First-principles data

Calculations on HfO2 in the orthorhombic Pbcn structure with 3.12% Ca and 3.12% Mo substitution on the cation sublattice (zero pressure, one Hf30CaMoO64 SQS) with r2SCAN meta-GGA (remark: not checked against measurements) yield a shortest axis of the pseudocubic unit cell of 4.908 Å, a middle pseudocubic lattice parameter of 5.227 Å and a longest pseudocubic lattice parameter of 5.750 Å.

With ωB97X-D3(BJ), we obtain for gaseous ScH(tBu)2⁺ (doublet, cation of: bis(tert-butyl)hydridoscandium) a centre-to-ligand Sc–H distance of 1.803 Å, a length of the shortest bond between central Sc and ligand C of 2.062 Å, a maximum Sc–C distance (central atom to ligand) of 2.378 Å, an angle subtended at Sc by two C atoms of 114 °, a narrowest C–Sc–H angle of 122 ° and a largest carbon–scandium–hydrogen bond angle of 124 °.

With ωB97M-V//ωB97X-D3(BJ), we obtain for the gas-phase oxidative addition Rh(EtCp) + CH3OH → RhH(CH3O)(EtCp) (remark: this method missed its lab check on activation energies) a ΔH‡(298 K) relative to separated reactants on the triplet surface of 46.3 kJ/mol.

Calculations on a Si atom (bonded to 1 H at 1.71 Å and 3 C at 1.83 to 1.85 Å; bonded to the added H; 0.9 Å into the 4H-SiC from the interface at the Si face (0001) of 4H-SiC) at an O vacancy with added H (charge +1; 0.8 Å into the amorphous SiO2 from the interface at the Si face (0001) of 4H-SiC) in a stack of nitrided SiO2 on the polar faces of 4H-SiC with PBEsol ΔSCF on HSE06 geometries (remark: atoms' shifts narrowly missed their lab check; one small model of the interface; a lower structure may be missing; the frozen core made Si's shifts 12% too large in test molecules) yield a Si 2p BE shift vs. the same atom without the defect of 0.74 eV, a Si 2p chemical shift due to initial-state effects, relative to the same atom in the defect-free system of 1.04 eV and a final-state component of the Si 2p CLS vs. the same atom in the defect-free cell of -0.30 eV.